Computed values

At the RPBE level, Sb segregant at the Σ3 (112)[11̄0] STGB in bcc Mo (solute concentration at the boundary of 1 atom/0.73 nm²) (remark: only its sign in r2SCAN was checked against measurements) shows a ΔW_sep per solute atom (Rice-Wang), solute at the most stable site of either fracture surface, negative for embrittlement of -2.77 eV.